First-principles data

According to HSE06@PBE, orthorhombic MoO<sub>12</sub>W<sub>3</sub> (Amm2, #38) (-1% uniaxial strain along [100]) has a calculated smallest direct gap of 2.000 eV. According to DFT (PBEsol), CdZn3S2Se2 (Cmm2) (+2.4% biaxial strain in the (100) plane, other dimensions held) has a calculated smallest direct gap of 0.965 eV.